DFT results

Q: What does RPBE ΔSCF on r2SCAN+rVV10 geometries give for an O atom (bonded to C, and to Ru of the surface) of intact adsorbed HCOOH on Ru(0001)-p(2×2)-O (θ = 1/4, hcp sites) (coverage 0.99 × 10¹⁴ cm⁻²) (remark: not checked against measurements)?
A: The O 1s binding energy plus the adsorbate-free surface's work function minus the 1s binding energy of O bonded to C in gaseous HCOOH is -1.65 eV.

Task: estimate the rev-vdW-DF2 result for Al(EtCp)Cl2 adsorbed on Al-terminated RuAl(100) (remark: this method missed its lab check on binding energies).
Answer: ΔG of adsorption at 200 °C and a pressure of 10 Pa, harmonic adsorbate model -1.07 eV, ΔG of adsorption at 300 °C and a pressure of 10 Pa, harmonic adsorbate model -0.77 eV and ΔG of adsorption at 400 °C and a pressure of 10 Pa, harmonic adsorbate model -0.47 eV

Q: What does PBEsol on rescaled r2SCAN geometries give for a suspended (110)-oriented film, 0.45 nm in thickness, of molybdenum in Im-3m (2 atomic layers thick, [001] transport direction, T = 300 K) (remark: not checked against measurements)?
A: The Sharvin conductance per unit width with EF shifted by -0.2 eV is 10.9 G₀/nm, the Sharvin conductance per unit width with EF shifted by -0.1 eV is 11.3 G₀/nm, the Sharvin conductance per unit width with EF shifted by +0.1 eV is 11.5 G₀/nm and the Sharvin conductance per unit width with EF shifted by +0.2 eV is 12.1 G₀/nm.

Task: estimate the HSE06 on r2SCAN+rVV10 geometries result for a free-standing (001) film of 6 cation layers cut from polar orthorhombic (Pca21) HfO2 (polar axis c, with 1 × (F⁻ added on the positive face and O replaced by F on the negative face) per 26 Å² cell) (remark: not checked against measurements).
Answer: γ_surf (mean of both faces, relative to the crystal and free HF and H2O at 0 K) 1.07 J m-2, energy above the monoclinic bulk (space group P21/c), with HF and H2O referenced to the free molecules at 0 K 365.5 meV per cation, E(parent bulk) − E(monoclinic P21/c bulk) 72.4 meV per cation and vacuum level (VL) offset of the +P face with respect to the −P face -0.93 eV

Q: What does r2SCAN+rVV10 give for polar orthorhombic (Pca21) Hf0.5Zr0.5O2 with Y on 6.25% of the cation sites and compensating vacancies on 1.56% of the O sites (in-plane lattice fixed to the polar phase's (111) plane at +1% biaxial strain, most stable orientation of this phase, one Hf15Zr15Y2O63 special quasirandom structure)?
A: The mean Bader charge on Y atoms is 2.24 e, the mean Bader charge on Hf atoms is 2.73 e, the mean Bader charge on Zr atoms is 2.69 e and the mean Bader charge on O atoms is -1.36 e.

Task: estimate the rev-vdW-DF2 result for the reaction CH2CCHC* + O* → CHCCHC* + OH* on the Ir(111) surface (remark: not checked against measurements).
Answer: ΔrE for separately adsorbed species 0.45 eV

Q: What does HSE06 on r2SCAN geometries give for β-Ga2O3 (C2/m) with substitutional Ce_Ga at a concentration of 3.2×10²¹ cm⁻³ (8.33% of Ga sites) (ordered array of neutral impurities, 6 nearest-neighbor O, pure host's r2SCAN lattice, spin-orbit coupling neglected) (remark: not checked against measurements)?
A: The relative conduction band velocity at EF assuming one electron per dopant (doped over undoped, with the dopant-array band-folding correction) is 1, the Bloch spectral weight of the unfolded CB where EF would lie if each dopant donated one electron is 83 %, the contribution of cerium orbitals to the conduction band at the hypothetical Fermi surface for one electron per dopant is 1.6 % and the site-projected conduction-band weight (replaced atom, before doping, at the level reached with one electron per dopant) is 4.1 %.

Q: What does r2SCAN ΔSCF give for a Ga atom (with a share of the trapped electrons; neighbours O at 1.81, 1.84, 1.85 and 1.85 Å; nearest metal Ga at 2.80 Å; 2.34 Å from the defect) at an O vacancy (charge 0; the missing O was bonded to 2 Ga and 2 Zn; nearest metals Zn at 1.6 Å, Ga at 1.6 Å, Zn at 2.2 Å, Ga at 2.3 Å and Ga at 3.2 Å) in amorphous Ga-Zn oxide (Ga:Zn = 5:1) (remark: not checked against measurements; a learned potential made the glass)?
A: The core-electron binding energy shift ΔCEBE of Ga 2p from the Ga mean in the defect-free film is 0.30 eV.

Q: What does HSE06 + Boltzmann transport with a constant mean free path give for Zr2Mg in R-3m (r2SCAN-relaxed structure) (remark: not checked against measurements)?
A: The [ρ(B) − ρ(0)]/ρ(0) (orbital, B ⊥ J, mean of three axes, Bλ = 100 T nm) is 0.58 %, the [ρ(B) − ρ(0)]/ρ(0) (orbital, B ⊥ J, mean of three axes, Bλ = 1000 T nm) is 33 %, the orbital LMR at B × MFP = 100 T nm (mean of three axes) is 0.52 % and the orbital LMR at B × MFP = 1000 T nm (mean of three axes) is 25 %.

Q: What does r2SCAN meta-GGA give for h-BN-like bulk Al0.67Sc0.33N (layers kept flat) with 4.17% cation-site Ca and 4.17% anion-site O substitution (zero pressure, one Al30Sc16Ca2N46O2 SQS) (remark: not checked against measurements)?
A: The lattice constant a is 3.451 Å and the lattice constant c is 4.346 Å.

Task: estimate the harmonic transition-state theory on RPBE//rev-vdW-DF2 result for the reaction AlH(CH3)Br* → Al(CH3)Br* + H* on Al-terminated Al3Ti(110).
Answer: log10 of the forward rate constant in s⁻¹ at 200 °C 11.1, log10 of the forward rate constant in s⁻¹ at 300 °C 11.5, log10 of the forward rate constant in s⁻¹ at 400 °C 11.8, log10 of the reverse rate constant in s⁻¹ at 300 °C, per site at unit coverages 11.7 and base-10 logarithm of the reactive sticking coefficient at 300 °C 0.0

Q: What does transition-state theory on ωB97M-V//r2SCAN+rVV10 give for the reaction O-H* + MoO2Cl2 → O-MoO2Cl* + HCl (first ligand exchange) on monoclinic ZrO2(001) with a bridging hydroxyl coverage of 7.5 OH/nm² (A = 1.07 nm² per surface cell) (remark: r2SCAN+rVV10 missed its lab check on barriers)?
A: The log10 of the surface reaction rate constant in s⁻¹, starting from the adsorbed state, at 100 °C is -8.8, the log10 of the surface reaction rate constant in s⁻¹, starting from the adsorbed state, at 200 °C is -4.0, the log10 of the surface reaction rate constant in s⁻¹, starting from the adsorbed state, at 300 °C is -0.8 and the log10 of the surface reaction rate constant in s⁻¹, starting from the adsorbed state, at 400 °C is 1.4.

Task: estimate the r2SCAN+rVV10 result for the reaction Hf(NMe2)4 → C8H23HfN4* + H* (by C-H scission; Hf(NMe2)4 = tetrakis(dimethylamido)hafnium) at a full inhibitor layer of 1,3-diisopropylimidazol-2-ylidene (bound by IiPr → C9H15N2* + ½ H2; 1.3 per nm²), less one molecule per cell, on bare W(110) (1.48 nm² cell) (remark: an unconfirmed saddle).
Answer: transition-state Bader charge of the reacting W atom 0.19 e, transition-state Bader charge of the reacting C atom 0.16 e and transition-state Bader charge of the reacting H atom -0.14 e

Q: What does B2GP-PLYP-D3(BJ)//ωB97X-D3(BJ) give for the gas-phase dissociative electron attachment e⁻ + (SiMeCl2)2 → CH3SiCl2SiCl2 + CH3⁻ (parent molecule: 1,1,2,2-tetrachloro-1,2-dimethyldisilane) (remark: not checked against measurements)?
A: The thermochemical threshold at 0 K is 3.79 eV.

Q: What does r2SCAN-D4/SMD//B3LYP-D4 give for Ga–Sb bond cleavage in Ga(OH)2(H2O)-SbH2 (a cluster model of GaSb) by HBr in aqueous solution (reactants plus 3 explicit H2O, preformed etchant complex conc. 1 M, direct non-adduct route) (remark: this method missed its lab check; the change with temperature is unreliable; a lower path may exist; the metal has fewer neighbors than in many solids, so may react far more easily than its film; the metal may hold too few waters; ωB97M-V's barriers on metals are below measured ones)?
A: The lg(k/s⁻¹) per bond from Eyring theory at 80 °C and c(preassociated etchant) = 1 mol/L is 1.8.

Q: What does r2SCAN+rVV10 give for the clean GaN(10-10) surface with an adsorbed Ni_6 cluster (lowest-energy 2D structure, lying flat) (remark: the flat form isn't level)?
A: The minimum intra-cluster Ni-Ni bond length is 2.29 Å, the nearest-neighbour distance to surface N is 1.85 Å, the sum of the Bader charges of the cluster atoms is 0.76 e, the cluster-projected net spin moment, Hirshfeld scheme is 4.1 Bohr magnetons and the adhesion energy of the cluster to the support, without cluster relaxation energy (positive = attractive) is 11.09 eV.